1. aluminium monosulfide (AlS) [No. 194]: r²SCAN+rVV10 net magnetic moment μ 0.00 μB per atom
2. Li2TiZn3 [No. 123]: DFT-PBE net magnetic moment μ 0.00 μB per atom
3. Cs2CrSnCl6 [No. 139]: r²SCAN+rVV10 (remark: the magnetic order is undecided) net magnetic moment μ 0.40 μB per atom
4. RbLaSe2 [R-3m]: r²SCAN+rVV10 net magnetic moment μ 0.00 μB per atom
5. disodium peroxide (Na2O2) [No. 189]: DFT-HSE06 net magnetic moment μ 0.00 μB per atom
6. platinum monoboride (PtB) [No. 164]: DFT-r2SCAN net magnetic moment μ 0.00 μB per atom
7. PbMg3Se4 [No. 221]: r²SCAN+rVV10 net magnetic moment μ 0.00 μB per atom
8. Tl2LaI5 [P21/m]: r²SCAN+rVV10 net magnetic moment μ 0.00 μB per atom
9. KGa2I3Br4 [No. 2]: r²SCAN+rVV10 net magnetic moment μ 0.00 μB per atom
10. Li2Mo3Ir15 [No. 166]: DFT-PBEsol net magnetic moment μ 0.00 μB per atom
11. Li2CoBeP2 [No. 115]: DFT-r2SCAN net magnetic moment μ 0.00 μB per atom
12. ThZrN2 [No. 166]: r²SCAN+rVV10 net magnetic moment μ 0.00 μB per atom
13. L10 PtZn: r²SCAN+rVV10 net magnetic moment μ 0.00 μB per atom
14. BaLa7Bi8 [No. 47]: r²SCAN+rVV10 net magnetic moment μ 0.00 μB per atom
15. TiVP [No. 62]: DFT-r2SCAN net magnetic moment μ 0.00 μB per atom
16. Na3AuS2 [R-3c]: r²SCAN+rVV10 net magnetic moment μ 0.00 μB per atom
17. KAuF6 [R-3]: r²SCAN+rVV10 net magnetic moment μ 0.00 μB per atom
18. SrPd2Ag3 [No. 44]: DFT-r2SCAN net magnetic moment μ 0.00 μB per atom
19. hafnium lead carbide MAX phase: DFT-r2SCAN net magnetic moment μ 0.00 μB per atom
20. Rb2ZrAs2 [No. 122]: r²SCAN+rVV10 net magnetic moment μ 0.00 μB per atom
21. BC2N [No. 25]: r²SCAN+D4 net magnetic moment μ 0.00 μB per atom
22. Lu(NH3)I3 [Pm]: r²SCAN+D3 net magnetic moment μ 0.00 μB per atom
23. CaTe3 [No. 11]: optB86b-vdW net magnetic moment μ 0.00 μB per atom
24. ScNbO3F2 [No. 7]: DFT-r2SCAN net magnetic moment μ 0.00 μB per atom
25. tin monophosphide (SnP) [No. 51]: DFT-PBEsol net magnetic moment μ 0.00 μB per atom
26. scandium oxide bromide (ScOBr) [No. 59]: DFT-r2SCAN net magnetic moment μ 0.00 μB per atom
27. Pb4Al2O7 [No. 164]: DFT-HSE06 net magnetic moment μ 0.00 μB per atom
28. ordered BaSe1.5S0.5 [No. 42]: r²SCAN+rVV10 net magnetic moment μ 0.00 μB per atom
29. Ba2AlSi3 [No. 44]: optB86b-vdW net magnetic moment μ 0.00 μB per atom
30. AlTh2SiN5 [No. 46]: DFT-r2SCAN net magnetic moment μ 0.00 μB per atom
31. Zr3Mo3GeP2 [No. 189]: DFT-r2SCAN net magnetic moment μ 0.00 μB per atom
32. Cs3CuGe4 [No. 59]: DFT-r2SCAN net magnetic moment μ 0.00 μB per atom